Calculated properties

| crystal | space group | theory | energy of formation [eV/atom] |
|---|---|---|---|
| ScCu3Al2O6 | P-3m1 | DFT (PBEsol) | -2.16 |